Simulation summary

With WC, we obtain for the point defect Sb(Si) in calcium strontium orthosilicate [P2₁/m] (substituted fraction x = 1/4) a total spin magnetic moment of the cell of 1 μ_B and a maximum atom-resolved spin moment of 0.158 μ_B.

With r2SCAN+rVV10, we obtain for the point defect Ru(Ti) in MgAgAs-type TiPtGe (substituted fraction x = 1/8) a total spin magnetic moment of the cell of 4 μ_B and a maximum atom-resolved spin moment of 2.283 μ_B.

With LDA, we obtain for a neutral O interstitial in FeCo3 [I4/mmm] (32-atom cell) (remark: doubtful) a total spin magnetic moment of the cell of 50.85 μ_B.

With PBEsol, we obtain for Hg substituting for In in InNbO4 [P2/c] (1 in 4) (remark: doubtful: the moment doesn't fit the electron count, so bands are partly filled on this k-mesh) a total spin magnetic moment of the cell of 0.719 μ_B and a maximum atom-resolved spin moment of 0.142 μ_B.

Calculations on Re substituting for Zn (site 2 of 4) in 8H-ZnS [P63mc] (1 in 24) with r2SCAN yield a total spin magnetic moment of the cell of 1 μ_B and a maximum atom-resolved spin moment of 0.474 μ_B.

Calculations on Pb substituting for In in In2HfSiO7 [Cm] (1 in 6) with LDA yield a total spin magnetic moment of the cell of 0.926 μ_B and a maximum atom-resolved spin moment of 0.212 μ_B.

With LDA, we obtain for the point defect Mn(Cr) in CrAl [Fd3̄m] (substituted fraction x = 1/16) (remark: doubtful: the moment doesn't fit the electron count, so bands are partly filled on this k-mesh) a total spin magnetic moment of the cell of 0.527 μ_B and a maximum atom-resolved spin moment of 1.588 μ_B.

With PBEsol+SOC, we obtain for the point defect Ni(Li) in Na₂Li₂SrP₂ [R3̄m] (substituted fraction x = 1/14) a total spin magnetic moment of the cell of 0.997 μ_B, a maximum atom-resolved spin moment of 0.560 μ_B and a largest single-atom μ_orb (magnitude) of 0.333 μ_B.

Calculations on the point defect V(Li) (q = 0) in LiH₂AsOF₆ [Imma] (44 atoms/cell) with r2SCAN+rVV10 yield a total spin magnetic moment of the cell of 1 μ_B.

With r2SCAN+rVV10, we obtain for the point defect V(O) (q = 0) (4-fold site) in BaNiSe₂O₈ [R3̄] (36 atoms/cell) a total spin magnetic moment of the cell of 6 μ_B and a maximum atom-resolved spin moment of 1.709 μ_B.

With PBEsol, we obtain for K substituting for Sr (8-fold site) in Sr2B2S5 [P1] (1 in 8) (remark: doubtful: the moment doesn't fit the electron count, so bands are partly filled on this k-mesh) a total spin magnetic moment of the cell of 0.506 μ_B and a maximum atom-resolved spin moment of 0.100 μ_B.

Calculations on the point defect Ag(Si) in wadsleyite (magnesium orthosilicate) (substituted fraction x = 1/8) with r2SCAN+rVV10 yield a total spin magnetic moment of the cell of 3 μ_B and a maximum atom-resolved spin moment of 0.731 μ_B.

With r2SCAN+D4, we obtain for the point defect V(H) (q = 0) in perovskite cesium calcium hydride [Pm3̄m] (40 atoms/cell) a total spin magnetic moment of the cell of 1 μ_B and a maximum atom-resolved spin moment of 0.049 μ_B.

With PBEsol, we obtain for a neutral Mn vacancy (site 2 of 3) in Mn3WO6 [R3] (40-atom cell) a total spin magnetic moment of the cell of 17 μ_B and a maximum atom-resolved spin moment of 4.038 μ_B.

Calculations on Na substituting for Ca in PbFCl-type CaHCl [P4/nmm] (1 in 8) with r2SCAN yield a total spin magnetic moment of the cell of 1 μ_B and a maximum atom-resolved spin moment of 0.124 μ_B.

Calculations on the point defect Li(Sn) (q = 0) (site 1 of 2) in ordered Na₀.₅Li₀.₅SnBr₃ [R3] (30 atoms/cell) with mBEEF (remark: doubtful) yield a total spin magnetic moment of the cell of 0.966 μ_B and a maximum atom-resolved spin moment of 0.292 μ_B.

Calculations on the point defect Sn(Se) (site 2 of 2) in rhombohedral indium monoselenide (substituted fraction x = 1/14) with rVV10 (remark: doubtful) yield a total spin magnetic moment of the cell of 0.237 μ_B and a maximum atom-resolved spin moment of 0.040 μ_B.

Calculations on a neutral H vacancy (site 3 of 4) in ZnN2H4Te [P21] (32-atom cell) with Hartree-Fock yield a total spin magnetic moment of the cell of 1 μ_B.

Calculations on the point defect Si(B) in Al₂BAs₃ [I4̄m2] (substituted fraction x = 1/5) with LDA (remark: doubtful) yield a total spin magnetic moment of the cell of 0.196 μ_B and a maximum atom-resolved spin moment of 0.021 μ_B.

With Hartree-Fock, we obtain for B substituting for C in HgCoC4N4Se4 [I-4] (25% B) a total spin magnetic moment of the cell of 4 μ_B and a maximum atom-resolved spin moment of 3.547 μ_B.

With r2SCAN+D3(BJ), we obtain for the point defect Cu(Si) in orthorhombic silicon disulfide (substituted fraction x = 1/12) a total spin magnetic moment of the cell of 1 μ_B and a maximum atom-resolved spin moment of 0.202 μ_B.

With r2SCAN, we obtain for the point defect Hᵢ (q = 0) in SrRuCoO₆ [P312] (27 atoms/cell) a total spin magnetic moment of the cell of 4 μ_B and a maximum atom-resolved spin moment of 1.355 μ_B.

With optB88-vdW, we obtain for the point defect Cl(O) (6-fold site) in Ba₃SrNb₂O₉ [P3̄m1] (substituted fraction x = 1/18) (remark: doubtful) a total spin magnetic moment of the cell of 0.366 μ_B and a maximum atom-resolved spin moment of 0.106 μ_B.

Calculations on the point defect Mn(Al) (6-fold site) in sillimanite (Al₂SiO₅) (substituted fraction x = 1/8) with r2SCAN yield a total spin magnetic moment of the cell of 4 μ_B and a maximum atom-resolved spin moment of 3.448 μ_B.